At the r2SCAN+rVV10 level, Ba2SrTe3 in Immm shows an energy separation between the two highest valence bands of 0.00 eV.
According to r2SCAN, Sc<sub>2</sub>Se<sub>3</sub> in Fddd, No. 70 has an energy separation between the two highest valence bands of 0.00 eV.
According to r2SCAN, O<sub>7</sub>Ta<sub>2</sub>Zn<sub>2</sub> in C2/m, No. 12 has an energy separation between the two highest valence bands of 0.18 eV.
According to r2SCAN+rVV10, Cu<sub>2</sub>HfRb<sub>2</sub>Te<sub>4</sub> in C222, No. 21 has an energy separation between the two highest valence bands of 0.46 eV.
According to r2SCAN, Ba2Mg(OH)6 in P21/c has an energy separation between the two highest valence bands of 0.00 eV.
At the r2SCAN level, Sr2Mg(OH)6 in P21/c shows an energy separation between the two highest valence bands of 0.01 eV.
According to r2SCAN, double perovskite HoO<sub>6</sub>SbSr<sub>2</sub> has an energy separation between the two highest valence bands of 0.00 eV.
According to r2SCAN+rVV10, C18H18Br2N2O2 in P-1 has an energy separation between the two highest valence bands of 0.03 eV.
According to r2SCAN+rVV10, I<sub>3</sub>RbTl<sub>2</sub> in I4/mmm, No. 139 has an energy separation between the two highest valence bands of 0.11 eV.
At the r2SCAN+rVV10 level, Ba<sub>2</sub>ScTe<sub>5</sub>Y in Cmc2<sub>1</sub>, No. 36 shows an energy separation between the two highest valence bands of 0.13 eV.
At the r2SCAN+rVV10 level, Tl2HgGeTe4 in I-42m shows an energy separation between the two highest valence bands of 0.52 eV.
According to r2SCAN, As<sub>4</sub>Fe in C222<sub>1</sub>, No. 20 has an energy separation between the two highest valence bands of 0.27 eV.
At the r2SCAN+rVV10 level, Cl<sub>5</sub>InTl<sub>4</sub> in I4, No. 79 shows an energy separation between the two highest valence bands of 0.50 eV.
According to r2SCAN, B<sub>4</sub>H<sub>20</sub>MgN<sub>4</sub>Na<sub>2</sub> in I4<sub>1</sub>/a, No. 88 has an energy separation between the two highest valence bands of 0.00 eV.
According to r2SCAN+rVV10, CdCl<sub>5</sub>RbSr in C2/c, No. 15 has an energy separation between the two highest valence bands of 0.00 eV.
According to r2SCAN+rVV10, C<sub>12</sub>H<sub>15</sub>ClO<sub>3</sub> in P-1, No. 2 has an energy separation between the two highest valence bands of 0.01 eV.
At the r2SCAN+rVV10 level, BaS<sub>2</sub>Sr in P4/mmm, No. 123 shows an energy separation between the two highest valence bands of 0.00 eV.
At the r2SCAN+rVV10 level, FrHTe in Amm2 shows an energy separation between the two highest valence bands of 0.18 eV.
At the r2SCAN level, Cl<sub>2</sub>CsNaO<sub>6</sub> in C2/c, No. 15 shows an energy separation between the two highest valence bands of 0.04 eV.
According to r2SCAN+rVV10, P<sub>3</sub>SbSe<sub>9</sub> in Cc, No. 9 has an energy separation between the two highest valence bands of 0.00 eV.
At the r2SCAN level, Pb2TiO(SeO3)2ClF in P21 shows an energy separation between the two highest valence bands of 0.00 eV.
According to r2SCAN, CuS<sub>3</sub>SrY in P2<sub>1</sub>/m, No. 11 has an energy separation between the two highest valence bands of 0.17 eV.
At the r2SCAN level, BiInO<sub>3</sub> in Pnma, No. 62 shows an energy separation between the two highest valence bands of 0.00 eV.
At the r2SCAN level, Ge<sub>2</sub>O<sub>8</sub>Sr<sub>3</sub>Zn in P-3m1, No. 164 shows an energy separation between the two highest valence bands of 0.00 eV.
According to r2SCAN, LaNbO<sub>4</sub> in P2/c, No. 13 has an energy separation between the two highest valence bands of 0.21 eV.
According to r2SCAN, Na3IrH6 in Pnma has an energy separation between the two highest valence bands of 0.00 eV.
According to r2SCAN, PtSiS in P213 has an energy separation between the two highest valence bands of 0.06 eV.
According to r2SCAN+rVV10, CdCl<sub>6</sub>InNa in P-31c, No. 163 has an energy separation between the two highest valence bands of 0.00 eV.
According to r2SCAN+rVV10, ErKS<sub>2</sub> in R-3m, No. 166 has an energy separation between the two highest valence bands of 0.00 eV.
At the r2SCAN+rVV10 level, Ba4SbAsBr2 in P2/m shows an energy separation between the two highest valence bands of 0.09 eV.
At the r2SCAN+rVV10 level, AuBi<sub>2</sub>Cs<sub>3</sub>K<sub>2</sub> in R-3m, No. 166 shows an energy separation between the two highest valence bands of 0.00 eV.
At the r2SCAN level, O<sub>7</sub>S<sub>2</sub>Zn in P-1, No. 2 shows an energy separation between the two highest valence bands of 0.11 eV.